First-principles data

α-quartz SiO2 in P3221, F on O's site next to Ge on Si's site, charge 0, spin 1/2, about C1 symmetry, nucleus: O with 1 Si at 1.62 Å and 1 Ge at 1.76 Å, 1.76 Å from the atom with the most spin, mean of 2 alike
functional: r2SCAN on HSE06 geometries
remark: in a test radical the isotropic part was over 25% off the all-electron value
isotropic ¹⁷O hyperfine coupling a: -55.6 MHz
axial ¹⁷O hyperfine coupling b (A∥ = a + 2b): -19.7 MHz

monoclinic HfO₂ in P2₁/c, #14, oxygen divacancy (V(O)–V(O)), charge -1, spin 1/2, on the O site with 4 Hf at a mean 2.20 Å and the O site with 4 Hf at a mean 2.20 Å, about Ci symmetry, nucleus: O with 3 Hf at 2.05 to 2.10 Å, 2.05 Å from the atom with the most spin, mean of 2 alike
functional: HSE06 hybrid DFT
isotropic ¹⁷O hyperfine coupling a: 2.19 MHz
axial ¹⁷O hyperfine coupling b (A∥ = a + 2b): -1.56 MHz
quadrupole coupling eQVzz/h of ¹⁷O: -0.77 MHz
field-gradient asymmetry η: 0.68
net spin on the atom (in its Voronoi cell): 0.017 electrons
net p spin on the atom (in its PAW sphere): -0.001 electrons